Computed values

SevenNet-l3i5 (machine-learned potential) run on gallium orthotantalate (GaTaO4) [Cmmm, No. 65], uniaxial strain ε = +3% along [010] finished: elastic strain energy = 5.133 meV per atom, axial stress under uniaxial loading (tensile positive) = 4.635 GPa
HSE06 run on InMn [P6/mmm, No. 191], uniaxial strain ε = -1% along [11-20] finished: net spin moment = 1.99 μB per atom
AM05+SOC run on VMgO2 [C2/m, No. 12] finished: net spin moment = 0.00 μB per atom
PET-OMat-S (machine-learned potential) run on InPt2Mg [Pmm2, No. 25] finished: G_VRH = 28.67 GPa, VRH Young's modulus = 80.25 GPa, Hill-averaged Poisson ratio = 0.399, polycrystalline P-wave velocity = 3.656 km/s, transverse sound velocity vt of the polycrystalline aggregate = 1.497 km/s, ΘD (elastic) = 195.5 K
GAM run on silicon monoarsenide (SiAs) [I4mm, No. 107], using the GeAs cell parameters finished: lowest zone-center optical phonon frequency (negative if imaginary) = 112.0 cm-1
r2SCAN+D4 run on Cs2SrCdCl6 [Fm-3m], -1.6% biaxial strain in the (110) plane finished: lowest zone-center optical phonon frequency (negative if imaginary) = -37.90 cm-1, average high-frequency dielectric constant = 2.765, mean long-wavelength refractive index = 1.663
r²SCAN run on ZnCaSrN2 [I4mm, No. 107] finished: atomic volume = 17.6 Å3/atom
HSE06 run on SnSeTe [C2/m], on the lattice of PtSeTe finished: computed bandgap = 0.00 eV